Computed values

According to r2SCAN meta-GGA, Sr2In6Si (#164) has an average DOS within approximately ±0.2 eV of the Fermi level of 0.416 states/eV per atom, a Hill shear modulus of 19.76 GPa, a VRH-averaged elastic modulus E of 51.36 GPa, a C11 of 67.93 GPa, a C12 of 29.14 GPa and a C13 of 29.87 GPa.
According to vdW-DF-cx, HfRh5 (#65) has an average DOS within approximately ±0.2 eV of the Fermi level of 1.144 states/eV per atom.
According to r2SCAN meta-GGA, Sc2FeRu3C2P2 (#8) has an average DOS within approximately ±0.2 eV of the Fermi level of 0.376 states/eV per atom.
At the vdW-DF3-opt2 level, Zr3Ru2Pt (P4/mmm) (remark: doubtful) shows an average DOS within approximately ±0.2 eV of the Fermi level of 0.664 states/eV per atom.
At the r2SCAN+SOC level, neptunium (#129) (+1.2% equibiaxial strain in (001)) shows an average DOS within approximately ±0.2 eV of the Fermi level of 2.395 states/eV per atom, a ⟨vF⟩ of 1.705 10⁵ m/s and a half-trace of the in-plane stress tensor (compression negative) of 5.248 GPa.
According to r2SCAN meta-GGA, MnRh2Ga (#139) has an average DOS within approximately ±0.2 eV of the Fermi level of 0.608 states/eV per atom, a ⟨vF⟩ of 3.198 10⁵ m/s, a degree of spin polarisation around EF of 63.42 % and a largest atomic spin magnetic moment of 3.819 Bohr magnetons.
According to HSEsol+SOC, Zr3Zn4Si2 (#189) has an average DOS within approximately ±0.2 eV of the Fermi level of 0.507 states/eV per atom.
At the r2SCAN meta-GGA level, MoTa2Nb4 (#12) (9 GPa) shows an average DOS within approximately ±0.2 eV of the Fermi level of 1.044 states/eV per atom.
At the MS0 level, MgNiGa (#107) shows an average DOS within approximately ±0.2 eV of the Fermi level of 0.365 states/eV per atom and a ⟨vF⟩ of 6.191 10⁵ m/s.
At the DFT (PBEsol) level, HfRhCoGa (F-43m) shows an average DOS within approximately ±0.2 eV of the Fermi level of 0.511 states/eV per atom, a ⟨vF⟩ of 3.614 10⁵ m/s, a degree of spin polarisation around EF of 29.51 % and a largest atomic spin magnetic moment of 0.716 Bohr magnetons.
At the r2SCAN+D3(BJ) level, PbP (#164) shows an average DOS within approximately ±0.2 eV of the Fermi level of 0.563 states/eV per atom and a ⟨vF⟩ of 7.671 10⁵ m/s.
According to DFT (PBEsol), Zr2Ni4GaSb (#164) (under uniaxial strain of +2% in the [1-100] direction, other dimensions fixed) has an average DOS within approximately ±0.2 eV of the Fermi level of 0.564 states/eV per atom, a strain energy per atom of 4.947 meV atom⁻¹ and a uniaxial stress σ (positive in tension) of 5.152 GPa.
At the r2SCAN+SOC level, ScV2Ga4 (I4/mmm) shows an average DOS within approximately ±0.2 eV of the Fermi level of 0.461 states/eV per atom.
According to TM, Co4NiCu3 (R-3m) has an average DOS within approximately ±0.2 eV of the Fermi level of 0.922 states/eV per atom, a degree of spin polarisation around EF of -67.12 % and a largest atomic spin magnetic moment of 1.743 Bohr magnetons.
According to r2SCAN+rVV10, Nb4Al (#69) has an average DOS within approximately ±0.2 eV of the Fermi level of 0.904 states/eV per atom.
At the vdW-DF2 level, Pd3Au2Ga2 (C2/m) (-3% uniaxial strain along [001]) (remark: doubtful: the cells may differ in a second way, such as a distortion that only some of them made, so their differences needn't come from the stated change) shows an average DOS within approximately ±0.2 eV of the Fermi level of 0.343 states/eV per atom.